Simulation summary

Cu2Se in Pn-3m by r²SCAN -> lowest zone-center optical phonon frequency (negative if imaginary) -30.70 cm^-1
ZrPt2O6 in P-31m by r²SCAN -> mass density 9.213 g/cm³, nearest-neighbor distance averaged over all atoms 2.026 Å, unit cell dimension a 5.211 Å, c-axis lattice parameter 4.426 Å, average of the 6 shortest interatomic distances from the Zr site 2.120 Å